{"compound": "a shorted capacitor of polar (Pca21) Hf0.5Zr0.5O2 (111) between Ru(0001) electrodes", "system": "6 cation planes thick, ordered alloy, hcp Ru strained to fit the film, abrupt single-domain model, polarization counted from cubic fluorite, with Sn in place of all the outermost cations at its top interface", "method": "RPBE on r2SCAN+rVV10 geometries", "remark": "not checked against measurements; such voltages were far off in lab checks, mostly with the wrong sign", "internal bias voltage at zero displacement field (top minus bottom electron barrier height) [V]": 0.34}